Task: estimate the r2SCAN result for an O atom (bonded to 2 Ga and 2 Zn; to 2 Ga and 1 Zn without the defect; 3.32 Å from the defect) at interstitial H (charge -1; as H on metal; nearest metals Zn at 1.6 Å, Ga at 2.0 Å, Zn at 3.0 Å, Zn at 3.1 Å and In at 3.2 Å) in low-density a-InGaZnO4 model with ρ = 5.53 g·cm⁻³ (remark: not checked against measurements; a learned potential made the glass; usually not the lowest form at this charge; without the cell's charged background, about 0.2 eV higher per unit of positive charge; with the core hole its sign may differ).
Answer: initial-state O 1s binding-energy shift (relative to its element's mean in the defect-free film) -0.04 eV and initial-state O 1s binding-energy shift (relative to the same atom without the defect) 0.17 eV